Computed values

According to r2SCAN+rVV10, ZnAl2Te (P4/mmm) has a formation energy of 0.32 eV per atom.
According to DFT-r2SCAN, zinc gold aluminum selenide (Zn2AuAlSe4) (I-4, no. 82) has a formation energy of -0.70 eV per atom.
At the DFT-r2SCAN level, the Li-Ba-Zn compound Li4BaZn4 (P-3m1, no. 164) shows a formation energy of -0.14 eV per atom.
At the DFT-r2SCAN level, lutetium nickel beryllium boride (Lu2NiBeB8) (Amm2, no. 38) shows a formation energy of -0.55 eV per atom.
According to DFT-r2SCAN, Ag2ThF6 (P-62m) has a formation energy of -3.00 eV per atom.
According to DFT-r2SCAN, LiMgAgSn (F-43m) has a formation energy of -0.25 eV per atom.
At the DFT-r2SCAN level, the La-Pd-In compound LaPdIn2 (Cmcm, no. 63) shows a formation energy of -0.77 eV per atom.
At the DFT-PBE level, the Ti-Ir-Ga compound TiIrGa (Pnma, no. 62) shows a formation energy of -0.65 eV per atom.